Simulation summary

non-crystalline In–Ga–Zn oxide with [In]:[Ga]:[Zn] = 1:4:1, O atom (bonded to 4 Ga at 1.86 to 2.27 Å), pristine, quenched model 4
functional: HSE06 on r²SCAN geometries
remark: such values missed their lab check; a learned potential made the glass
¹⁷O quadrupole coupling C_Q (eQV_zz/h): -3.60 MHz

amorphous In-Ga-O with In:Ga = 1:1, O atom (neighbours Ga at 1.91 Å (which has 4 O), Ga at 1.95 Å (4 O), Ga at 2.05 Å (5 O), Ga at 2.23 Å (5 O); 2.84 Å from the defect) at an O vacancy with one H 2.1 Å away (charge -1; as H on metal; the missing O was bonded to 3 Ga; the metals nearest to the vacant site are Ga at 1.7 Å, In at 1.7 Å, Ga at 2.7 Å, Ga at 3.3 Å and Ga at 3.4 Å)
functional: LAK on r²SCAN geometries
remark: such values missed their lab check; a learned potential made the glass; metals trap two of the electrons, and in HSE06 such forms are almost never as stable as charge +1; includes a lasting rearrangement of the glass
¹⁷O quadrupole coupling C_Q (eQV_zz/h): 3.41 MHz
electric-field-gradient (EFG) asymmetry η: 0.65

non-crystalline In–Ga–Zn oxide with [In]:[Ga]:[Zn] = 3:2:1, O atom (bonded to 2 In and 1 Ga; 3.47 Å from the defect) at interstitial H (charge -1; as a hydroxyl; nearest metals In at 2.5 Å, In at 2.6 Å, Ga at 2.6 Å, In at 2.6 Å and In at 2.8 Å)
functional: r2SCAN meta-GGA
remark: such values missed their lab check; a learned potential made the glass; it may ionize in a larger cell; metals trap two of the electrons, and in HSE06 such forms are almost never as stable as charge +1; the sign means little, as η is near 1
¹⁷O quadrupole coupling C_Q (eQV_zz/h): 4.75 MHz
electric-field-gradient (EFG) asymmetry η: 0.95

amorphous Ga-Zn oxide (Ga:Zn = 1:5), O atom (bonded to 4 Zn; 3.08 Å from the defect) at an O vacancy holding two H (charge 0; as two H on metals; the missing O was bonded to 1 Ga and 3 Zn; nearest metals Zn at 1.6 Å, Ga at 2.0 Å, Zn at 2.2 Å, Zn at 2.3 Å and Ga at 3.3 Å)
functional: LAK on r²SCAN geometries
remark: such values missed their lab check; a learned potential made the glass
¹⁷O quadrupole coupling C_Q (eQV_zz/h): -1.76 MHz

amorphous In-Ga-O with In:Ga = 1:2, O atom (bonded to 1 In and 3 Ga; 3.52 Å from the defect) at an O vacancy (charge 0; the missing O was bonded to 2 Ga; nearest metals Ga at 1.6 Å, Ga at 1.7 Å, Ga at 2.6 Å, In at 3.3 Å and In at 3.5 Å)
functional: HSE06 on r²SCAN geometries
remark: such values missed their lab check; a learned potential made the glass
¹⁷O quadrupole coupling C_Q (eQV_zz/h): 2.78 MHz

amorphous Ga-Zn oxide (Ga:Zn = 2:1), O atom (bonded to 3 Ga at 1.86 to 2.04 Å), defect-free, quenched sample 7
functional: r2SCAN meta-GGA
remark: such values missed their lab check; a learned potential made the glass
¹⁷O quadrupole coupling C_Q (eQV_zz/h): 5.88 MHz
electric-field-gradient (EFG) asymmetry η: 0.70

amorphous Ga-Zn-O with Ga:Zn = 5:1, O atom (of a hydroxyl; neighbours Ga at 1.89 Å (which has 4 O), Ga at 1.89 Å (4 O); H at 0.973 Å; 0.97 Å from the defect) at interstitial H (charge +1; as a hydroxyl; nearest metals Ga at 2.4 Å, Ga at 2.4 Å, Ga at 2.8 Å, Ga at 3.0 Å and Ga at 3.1 Å)
functional: r2SCAN meta-GGA
remark: such values missed their lab check; a learned potential made the glass
¹⁷O quadrupole coupling C_Q (eQV_zz/h): 7.96 MHz
electric-field-gradient (EFG) asymmetry η: 0.59

amorphous In-Ga-O with In:Ga = 1:5, O atom (bonded to 3 Ga; 3.31 Å from the defect) at interstitial H (charge +1; as a hydroxyl; nearest metals Ga at 2.3 Å, Ga at 2.6 Å, Ga at 2.8 Å, Ga at 2.8 Å and Ga at 2.8 Å)
functional: r2SCAN meta-GGA
remark: such values missed their lab check; a learned potential made the glass
¹⁷O quadrupole coupling C_Q (eQV_zz/h): 6.36 MHz
electric-field-gradient (EFG) asymmetry η: 0.13

amorphous In-Zn-O with In:Zn = 2:1, O atom (bonded to 4 In; 2.82 Å from the defect) at an O vacancy with one H 3.1 Å away (charge -1; as H on metal; the missing O was bonded to 3 In; the metals nearest to the vacant site are In at 1.5 Å, In at 2.1 Å, In at 2.4 Å, Zn at 2.4 Å and In at 3.6 Å)
functional: HSE06 on r²SCAN geometries
remark: such values missed their lab check; a learned potential made the glass; it may ionize in a larger cell; metals trap two of the electrons, and in HSE06 such forms are almost never as stable as charge +1; includes a lasting rearrangement of the glass
¹⁷O quadrupole coupling C_Q (eQV_zz/h): 1.87 MHz

non-crystalline In–Ga–Zn oxide with [In]:[Ga]:[Zn] = 2:3:1, O atom (bonded to 3 In; 2.62 Å from the defect) at an O vacancy with one H 3.4 Å away (charge -1; as H on metal; the missing O was bonded to 2 In, 1 Ga and 1 Zn; the metals nearest to the vacant site are In at 1.5 Å, In at 1.8 Å, In at 2.6 Å, In at 2.8 Å and Ga at 3.4 Å)
functional: HSE06 on r²SCAN geometries
remark: such values missed their lab check; a learned potential made the glass; metals trap two of the electrons, and in HSE06 such forms are almost never as stable as charge +1
¹⁷O quadrupole coupling C_Q (eQV_zz/h): 5.77 MHz

amorphous Ga-Zn oxide (Ga:Zn = 1:1), O atom (bonded to 2 Ga and 2 Zn at 1.87 to 2.21 Å), defect-free, quenched sample 8
functional: r2SCAN meta-GGA
remark: such values missed their lab check; a learned potential made the glass; the sign means little, as η is near 1
¹⁷O quadrupole coupling C_Q (eQV_zz/h): -2.08 MHz
electric-field-gradient (EFG) asymmetry η: 0.96

amorphous In-Ga-O with In:Ga = 2:1, O atom (bonded to 4 In; 3.42 Å from the defect) at interstitial H (charge -1; as a hydroxyl; nearest metals In at 2.5 Å, In at 2.7 Å, In at 2.7 Å, In at 2.7 Å and In at 2.8 Å)
functional: LAK on r²SCAN geometries
remark: such values missed their lab check; a learned potential made the glass; metals trap two of the electrons, and in HSE06 such forms are almost never as stable as charge +1; includes a lasting rearrangement of the glass
¹⁷O quadrupole coupling C_Q (eQV_zz/h): 2.24 MHz

amorphous In-Zn-O with In:Zn = 1:5, O atom (bonded to 1 In and 3 Zn at 1.99 to 2.12 Å), pristine, quenched model 3
functional: HSE06 on r²SCAN geometries
remark: such values missed their lab check; a learned potential made the glass
¹⁷O quadrupole coupling C_Q (eQV_zz/h): 2.42 MHz

amorphous InGaZnO4 (cooled at 3 K/ps), O atom (bonded to 3 In and 1 Ga at 1.99 to 2.23 Å), defect-free, quenched sample 6
functional: HSE06 on r²SCAN geometries
remark: such values missed their lab check; a learned potential made the glass
¹⁷O quadrupole coupling C_Q (eQV_zz/h): 2.61 MHz

non-crystalline In–Ga–Zn oxide with [In]:[Ga]:[Zn] = 1:3:6, O atom (bonded to 1 In and 3 Zn; 2.93 Å from the defect) at interstitial H (charge +1; as a hydroxyl; nearest metals Ga at 2.4 Å, Ga at 2.5 Å, Zn at 2.8 Å, In at 3.4 Å and Zn at 3.5 Å)
functional: LAK on r²SCAN geometries
remark: such values missed their lab check; a learned potential made the glass
¹⁷O quadrupole coupling C_Q (eQV_zz/h): -1.74 MHz

amorphous Ga-Zn-O with Ga:Zn = 1:2, O atom (bonded to 1 Ga and 3 Zn; 3.04 Å from the defect) at an O vacancy holding two H (charge 0; as two H on metals; the missing O was bonded to 2 Ga and 1 Zn; nearest metals Zn at 1.7 Å, Ga at 2.3 Å, Ga at 2.3 Å, Zn at 3.4 Å and Ga at 3.4 Å)
functional: r2SCAN meta-GGA
remark: such values missed their lab check; a learned potential made the glass
¹⁷O quadrupole coupling C_Q (eQV_zz/h): -3.04 MHz
electric-field-gradient (EFG) asymmetry η: 0.79

amorphous In-Zn-O with In:Zn = 5:1, O atom (bonded to 3 In; 3.46 Å from the defect) at interstitial H (charge +1; as a hydroxyl; nearest metals In at 2.6 Å, In at 2.8 Å, In at 2.9 Å, In at 2.9 Å and In at 3.1 Å)
functional: HSE06 on r²SCAN geometries
remark: such values missed their lab check; a learned potential made the glass
¹⁷O quadrupole coupling C_Q (eQV_zz/h): 5.45 MHz

amorphous In-Ga-O with In:Ga = 3:1, O atom (bonded to 3 In; 2.44 Å from the defect) at an O vacancy holding two H (charge +2; as one H on metal and a hydroxyl; the missing O was bonded to 3 In and 1 Ga; nearest metals Ga at 2.0 Å, In at 2.1 Å, In at 2.2 Å, In at 2.4 Å and In at 3.6 Å)
functional: LAK on r²SCAN geometries
remark: such values missed their lab check; a learned potential made the glass
¹⁷O quadrupole coupling C_Q (eQV_zz/h): 3.73 MHz

Ga₂O₃ (amorphous), O atom (bonded to 3 Ga; 3.48 Å from the defect) at interstitial H (charge -1; as H on metal; nearest metals Ga at 1.5 Å, Ga at 2.2 Å, Ga at 2.7 Å, Ga at 2.8 Å and Ga at 2.9 Å)
functional: r2SCAN meta-GGA
remark: such values missed their lab check; a learned potential made the glass; usually not the lowest form at this charge
¹⁷O quadrupole coupling C_Q (eQV_zz/h): 5.39 MHz
electric-field-gradient (EFG) asymmetry η: 0.57

non-crystalline In–Ga–Zn oxide with [In]:[Ga]:[Zn] = 4:1:1, O atom (neighbours Ga at 1.85 Å (which has 4 O), In at 2.06 Å (5 O), In at 2.14 Å (5 O); 2.33 Å from the defect) at an O vacancy (charge +2; the missing O was bonded to 2 In and 1 Ga; nearest metals In at 2.5 Å, Ga at 2.6 Å, In at 2.6 Å, In at 3.2 Å and In at 3.5 Å)
functional: HSE06 on r²SCAN geometries
remark: such values missed their lab check; a learned potential made the glass
¹⁷O quadrupole coupling C_Q (eQV_zz/h): 5.86 MHz
electric-field-gradient (EFG) asymmetry η: 0.13

amorphous In-Zn-O with In:Zn = 1:2, O atom (bonded to 4 Zn; 3.31 Å from the defect) at an O vacancy (charge 0; the missing O was bonded to 5 Zn; nearest metals Zn at 1.7 Å, Zn at 1.8 Å, Zn at 2.0 Å, Zn at 2.1 Å and Zn at 2.5 Å)
functional: HSE06 on r²SCAN geometries
remark: such values missed their lab check; a learned potential made the glass; it may ionize in a larger cell
¹⁷O quadrupole coupling C_Q (eQV_zz/h): 2.52 MHz

amorphous In-Zn-O with In:Zn = 1:1, O atom (bonded to 1 In and 3 Zn; 3.92 Å from the defect) at an O vacancy holding two H (charge +2; as one H on metal and a hydroxyl; the missing O was bonded to 3 In and 1 Zn; nearest metals Zn at 1.8 Å, In at 2.2 Å, In at 2.3 Å, In at 2.8 Å and In at 3.0 Å)
functional: LAK on r²SCAN geometries
remark: such values missed their lab check; a learned potential made the glass
¹⁷O quadrupole coupling C_Q (eQV_zz/h): -2.70 MHz

amorphous In-Ga-Zn oxide (In:Ga:Zn = 10:1:1), O atom (bonded to 3 In at 2.05 to 2.11 Å), defect-free, quenched sample 5
functional: r2SCAN meta-GGA
remark: such values missed their lab check; a learned potential made the glass
¹⁷O quadrupole coupling C_Q (eQV_zz/h): 4.64 MHz
electric-field-gradient (EFG) asymmetry η: 0.08